| Compound | Space group | Case | Functional | Remark | Result |
|---|---|---|---|---|---|
| HfZrSi2O8 | I-4 | +2.4% biaxial strain in the (001) plane, other dimensions held | GGA-PBEsol | - | energy relative to the unstrained cell 21.12 meV/atom; mean in-plane stress, positive in tension 13.76 GPa |
| tetragonal SrMgAuGe2 | I-4m2 | - | optPBE-vdW | - | volume 22 Å³/atom |
| tetragonal W2Ru | P4/mmm | - | GGA-PBEsol | - | resistivity times mean free path, ρλ (along c) 8.302 10⁻¹⁶ Ω m² |
| tetragonal AgMn2InTe4 | I-42m | -1.5% (001) biaxial strain | GGA-PBEsol | - | lowest optical phonon at the zone centre (negative if imaginary) 34.43 cm⁻¹ |
| rhombohedral La4Ti3O12 | R-3 | +1.5% (0001) biaxial strain | GGA-PBEsol | - | lowest optical phonon at the zone centre (negative if imaginary) 81.22 cm⁻¹; mean electronic relative permittivity 6.098; long-wavelength refractive index (mean over directions) 2.470; birefringence (extraordinary less ordinary index) -0.182 |
| cubic MgScIrCu | F-43m | - | DFT-LDA | - | energy of formation -0.5 eV/atom |
| rhombohedral MgSc2Te4 | R-3m | - | r²SCAN+D3(BJ) | - | hole mass (harmonic mean over directions) 0.570 m_e |
| tetragonal dimanganese arsenide | P4/nmm | uniaxial strain ε = +2% along [100] | r²SCAN | without LO-TO splitting | top optical phonon 263 cm-1 |
| trigonal Li2BaCaP2 | P-3m1 | - | GGA-PBEsol | - | mean electron mass 0.45 m_e |
| hexagonal Ru6ZnGaSn4 | P6/mmm | - | GGA-PBEsol | - | lowest optical phonon at the zone centre (negative if imaginary) -107.3 cm⁻¹ |
| Mg2CdZnO4 | P-4m2 | +0.5% uniaxial strain along [001] | BLYP | - | volume 14 Å³/atom |
| cubic ScPt2Pb | Fm-3m | - | HSE | without LO-TO splitting | top optical phonon 184 cm-1 |
| KSr2AsO | P4/mmm | - | WC | - | energy of formation -1.6 eV/atom |
| MgCdZn4Se6 | Pmm2 | - | AM05 | doubtful: it includes the strain energy of another functional's geometry | energy of formation -0.7 eV/atom |
| monoclinic MgCdHgZnTe4 | Pm | - | r²SCAN-L | - | mean electron mass 0.10 m_e |
| cubic ScAu5 | F-43m | - | DFT-LDA | - | energy of formation -0.3 eV/atom |
| hexagonal Zr4O2SbS | P-6m2 | - | SevenNet-0 (machine-learned potential) | - | lowest optical phonon at the zone centre (negative if imaginary) 43.59 cm⁻¹ |
| tetragonal ordered CdSe0.25Te0.75 | P4/mmm | - | HISS | - | lowest optical phonon at the zone centre (negative if imaginary) -52.87 cm⁻¹ |
| orthorhombic SnBi3 | Pmm2 | - | HSEsol | doubtful | mean Fermi velocity 9.099 10⁵ m/s |
| orthorhombic Ca3ZnO4 | Cmmm | - | r²SCAN | - | longest distance from Zn to its first shell of neighbours 2.334 Å |
| trigonal GaB3N3As | P3m1 | - | HSE12s | - | elastic constant C44 144.1 GPa; Poisson's ratio (Hill average) 0.249; Vickers hardness (empirical estimate) 21.58 GPa; longitudinal speed of sound in a polycrystal 9.200 km/s; transverse speed of sound in a polycrystal 5.319 km/s; elastic Debye temperature 845.0 K |
| tetragonal BaMgAl | I4/mmm | uniaxial strain ε = -1% along [110] | r²SCAN | - | mean transverse strain 0.264 % |
| InN | F-43m | +2% uniaxial strain along [110], other dimensions held | SOGGA11 | - | energy relative to the unstrained cell 3.797 meV/atom; uniaxial stress, positive in tension 3.992 GPa |
| monoclinic AlB2N3 | Cm | uniaxial strain ε = -1% along [100] | r²SCAN+rVV10 | - | volume 9 Å³/atom |
| triclinic Y2Cl2I3Br | P1 | - | HSE06+D3(BJ) | - | lowest optical phonon at the zone centre (negative if imaginary) 39.08 cm⁻¹ |
| orthorhombic Ca2Co2BSi | Immm | -3% (100) biaxial strain | r²SCAN | - | density of states within about 0.2 eV of the Fermi level 0.446 states/eV per atom; mean in-plane stress, positive in tension -4.717 GPa |
| Si7C | Pmm2 | -2.4% uniaxial strain along [010] | r²SCAN | - | lattice constant a 3.638 Å; lattice constant b 7.176 Å; lattice constant c 5.216 Å; density 2.545 g/cm³; mean distance to the nearest neighbour 2.124 Å; shortest distance from Si to its first shell of neighbours 1.921 Å |
| tetragonal CdTiTa | P4/nmm | - | SG4 | - | volume 18 Å³/atom |
| orthorhombic RbBa2TaO5 | Immm | - | GGA-PBEsol | - | bulk modulus 90 GPa |
| cubic vanadium(III) fluoride | Pm-3m | - | PBEsol+DMFT | - | largest lasting moment of a d shell in the paramagnet 1.959 μB; largest instantaneous moment of a d shell 2.078 μB |
| Mo2SSe2Te | Pm | +2% biaxial strain in the (001) plane | rVV10 | without LO-TO splitting | top optical phonon 365 cm-1 |
| tetragonal LuHfZr2N | P4/mmm | - | r²SCAN | - | resistivity times mean free path, ρλ (along c) 17.47 10⁻¹⁶ Ω m² |